crystal  case  functional  HSE06 driving force for photocatalytic H₂ evolution at pH 7 [eV]  E(O₂/H₂O) − E<sub>V</sub> (HSE06, pH 7) [eV]  lower of the HER and OER driving forces at pH 7 for the most stable facet (HSE06) [eV]
CuAu-ordered GaAlAs<sub>2</sub>(100)  against: water  band alignment (HSE06, as a correction to r2SCAN+rVV10)  0.36  0.29  0.29